Calculated properties

Within r2SCAN meta-GGA, a freestanding sheet of SnSiSSe3 (remark: doubtful) is found to have a valence band maximum below the vacuum level of 5.86 eV.
Within DFT (PBEsol), a freestanding sheet of MoSeTe (remark: doubtful) is found to have a valence band maximum below the vacuum level of 5.54 eV.